Computed values

the reaction CH3CH2OH* → CH2CH2OH* + H* on Ru(0001) precovered with 2.0 CH2CHCHCH2 per nm², 1.02 nm² cell | harmonic transition-state theory on rev-vdW-DF2 (remark: this method missed its lab check on clean surfaces' barriers; any barrier to entering the layer is left out) | common logarithm of the reaction probability per surface collision from the gas phase at 300 °C, layer blocking not included: -5.0